Computed values

Calculations on the gas-phase dissociation BMe3(OMe2)⁺ → BMe2(OMe2) + CH3⁺ with ωB97M-V//ωB97X-D3(BJ) (remark: not checked against measurements) yield a dissociation energy (T = 0 K) of 5.77 eV.
With ωB97M(2) with measured sublimation enthalpies, we obtain for the reaction 2 WOCl4(g) + 3 SiH4(g) → W(s) + WO2Cl2(g) + 3 SiCl2(g) + 6 H2(g) (remark: the same calculation in ωB97M-V missed its lab check) a heat of reaction at 298 K (ΔH) of 1.10 eV.
Calculations on CH3CH2OH on the (0001) surface of ruthenium precovered with 5.9 CH3 species per nm² (surface cell area 1.02 nm²) with optB88-vdW//rev-vdW-DF2 (remark: the same calculation in rev-vdW-DF2 missed its lab check on clean surfaces) yield an adsorption energy, with more negative values meaning stronger binding of -0.69 eV.
With binary-encounter-Bethe (BEB) theory on G0W0 levels//ωB97X-D3(BJ), we obtain for gaseous TeMePh (name: methyl(phenyl)tellurium) (remark: this method missed its lab check) a maximum total electron-impact ionization cross section of 23.2 Å².